Computed values

Ag4AsSe3 (Cc)
functional: DFT (r2SCAN)
mean atoms-in-molecules (AIM) basin volume for Ag: 21.1 Å³
mean atoms-in-molecules (AIM) basin volume for As: 23.6 Å³
mean atoms-in-molecules (AIM) basin volume for Se: 26.9 Å³

C14H28N2O6 (P-1)
functional: r2SCAN+rVV10
mean atoms-in-molecules (AIM) basin volume for C: 7.5 Å³
mean atoms-in-molecules (AIM) basin volume for H: 5.7 Å³
mean atoms-in-molecules (AIM) basin volume for O: 16.1 Å³
mean atoms-in-molecules (AIM) basin volume for N: 10.8 Å³

CsHSO4 (P21/m)
functional: DFT (r2SCAN)
mean atoms-in-molecules (AIM) basin volume for Cs: 36.0 Å³
mean atoms-in-molecules (AIM) basin volume for H: 1.1 Å³
mean atoms-in-molecules (AIM) basin volume for S: 3.7 Å³
mean atoms-in-molecules (AIM) basin volume for O: 17.7 Å³

YScBrCl2 (C2/m)
functional: r2SCAN+rVV10
mean atoms-in-molecules (AIM) basin volume for Y: 17.8 Å³
mean atoms-in-molecules (AIM) basin volume for Sc: 20.0 Å³
mean atoms-in-molecules (AIM) basin volume for Br: 32.7 Å³
mean atoms-in-molecules (AIM) basin volume for Cl: 29.2 Å³

La2Ni2Ag (P4/mbm)
functional: DFT (r2SCAN)
mean atoms-in-molecules (AIM) basin volume for La: 22.3 Å³
mean atoms-in-molecules (AIM) basin volume for Ni: 19.0 Å³
mean atoms-in-molecules (AIM) basin volume for Ag: 25.9 Å³

Rb2U3O8(IO3)4 (P-1)
functional: DFT (r2SCAN)
mean atoms-in-molecules (AIM) basin volume for Rb: 25.7 Å³
mean atoms-in-molecules (AIM) basin volume for U: 14.5 Å³
mean atoms-in-molecules (AIM) basin volume for I: 17.6 Å³
mean atoms-in-molecules (AIM) basin volume for O: 16.1 Å³

Co3Ni2Pt4 (C2/m)
functional: DFT (r2SCAN)
mean atoms-in-molecules (AIM) basin volume for Co: 10.1 Å³
mean atoms-in-molecules (AIM) basin volume for Ni: 10.2 Å³
mean atoms-in-molecules (AIM) basin volume for Pt: 16.6 Å³

SrCuNi2F8 (Cmmm)
functional: r2SCAN+U
mean atoms-in-molecules (AIM) basin volume for Sr: 16.4 Å³
mean atoms-in-molecules (AIM) basin volume for Cu: 9.0 Å³
mean atoms-in-molecules (AIM) basin volume for Ni: 9.5 Å³
mean atoms-in-molecules (AIM) basin volume for F: 14.2 Å³

(NH4)2Mn(H2P2O7)2·2H2O (P-1)
functional: r2SCAN+U+rVV10
mean atoms-in-molecules (AIM) basin volume for N: 16.1 Å³
mean atoms-in-molecules (AIM) basin volume for H: 2.0 Å³
mean atoms-in-molecules (AIM) basin volume for Mn: 9.8 Å³
mean atoms-in-molecules (AIM) basin volume for P: 2.9 Å³
mean atoms-in-molecules (AIM) basin volume for O: 17.0 Å³

TlB3O5 (C2/c)
functional: DFT (r2SCAN)
mean atoms-in-molecules (AIM) basin volume for Tl: 27.1 Å³
mean atoms-in-molecules (AIM) basin volume for B: 1.3 Å³
mean atoms-in-molecules (AIM) basin volume for O: 13.4 Å³

Pb5Zr4TiO15 (P1)
functional: DFT (r2SCAN)
mean atoms-in-molecules (AIM) basin volume for Pb: 20.8 Å³
mean atoms-in-molecules (AIM) basin volume for Zr: 10.1 Å³
mean atoms-in-molecules (AIM) basin volume for Ti: 7.1 Å³
mean atoms-in-molecules (AIM) basin volume for O: 13.5 Å³

Sr2AgIn3Al4 (P-4m2)
functional: DFT (r2SCAN)
mean atoms-in-molecules (AIM) basin volume for Sr: 20.5 Å³
mean atoms-in-molecules (AIM) basin volume for Ag: 27.5 Å³
mean atoms-in-molecules (AIM) basin volume for In: 33.2 Å³
mean atoms-in-molecules (AIM) basin volume for Al: 18.6 Å³

Hf4AlSi (I422)
functional: DFT (r2SCAN)
mean atoms-in-molecules (AIM) basin volume for Hf: 18.5 Å³
mean atoms-in-molecules (AIM) basin volume for Al: 17.8 Å³
mean atoms-in-molecules (AIM) basin volume for Si: 24.3 Å³

AlZr3N2 (P63/mmc)
functional: DFT (r2SCAN)
mean atoms-in-molecules (AIM) basin volume for Al: 23.4 Å³
mean atoms-in-molecules (AIM) basin volume for Zr: 13.7 Å³
mean atoms-in-molecules (AIM) basin volume for N: 12.4 Å³

K2TcBr2Cl4 (C2/m)
functional: r2SCAN+rVV10
mean atoms-in-molecules (AIM) basin volume for K: 21.6 Å³
mean atoms-in-molecules (AIM) basin volume for Tc: 12.7 Å³
mean atoms-in-molecules (AIM) basin volume for Br: 34.5 Å³
mean atoms-in-molecules (AIM) basin volume for Cl: 29.9 Å³

Li3Sc2USe6 (C2/m)
functional: DFT (r2SCAN)
mean atoms-in-molecules (AIM) basin volume for Li: 4.0 Å³
mean atoms-in-molecules (AIM) basin volume for Sc: 11.0 Å³
mean atoms-in-molecules (AIM) basin volume for U: 21.4 Å³
mean atoms-in-molecules (AIM) basin volume for Se: 34.8 Å³